Computed values

formula; symmetry; case; functional; remark; isotropic ²⁷Al HFCC [MHz]; axial part b of the aluminum-27 hyperfine interaction (A∥ = A_iso + 2b) [MHz]
wurtzite AlN; P63mc; C on N's site next to Ga on Al's site, charge 0, spin 1/2, about C1 symmetry, nucleus: Al with 3 N at 1.87 to 1.92 Å and 1 C at 1.95 Å, 1.95 Å from the atom with the most spin; DFT-HSE06; the isotropic part lacks core polarization; -2.23; 6.91
corundum (Al2O3); -; Y_Al–O_i, charge +2, spin 1, about C1 symmetry, nucleus: Al with 6 O at 1.80 to 2.04 Å, 3.19 Å from the atom with the most spin; r2SCAN on HSE06 geometries; the isotropic part lacks core polarization; 6.80; 2.15